{"formula": "Hg2ZnO3", "sg": "Pc, monoclinic", "xc": "r2SCAN+rVV10", "mean atomic volume [Å^3/atom]": 14.3}
{"formula": "Ag3Sn2Ge3P6", "sg": "I-43m, cubic", "xc": "G₀W₀@r2SCAN", "smallest direct quasiparticle gap from G0W0 on top of r2SCAN [eV]": 0.60, "energy of the minimum direct gap above E_g in r²SCAN-based G₀W₀ [eV]": 0.02}
{"formula": "Zn3SeS2", "sg": "P31, trigonal", "xc": "r2SCAN+rVV10", "mean atomic volume [Å^3/atom]": 20.4}
{"formula": "FeHfZrS5", "sg": "P2/c, monoclinic", "xc": "r2SCAN+rVV10", "calculated E_g [eV]": 0.00}
{"formula": "BeCdSn2As4", "sg": "I-42m", "xc": "r2SCAN+rVV10", "net magnetization [Bohr magnetons per atom]": 0.00}
{"formula": "BaPdAl2O5", "sg": "I212121, orthorhombic", "xc": "r²SCAN", "theoretical density [g/cm³]": 4.87, "signed distance to the hull of all other phases (positive above) [meV per atom]": 145, "cohesive energy [eV per atom]": 5.63}
{"formula": "Ba2CuTaTe5", "sg": "P21/c, monoclinic", "xc": "r²SCAN", "formation energy per atom [eV per atom]": -1.08}
{"formula": "Ti4CrFeC4H2", "sg": "P4mm", "case": "(001) surface", "xc": "PBEsol", "E_surf [J/m2]": 2.43}